Computed values

Compound & Space group & System & Method & Calculated band gap [eV] \\
\hline
HfTiVTa2C5 & Pm & +2.4% biaxial strain in the (001) plane & PBEsol & 0.00 \\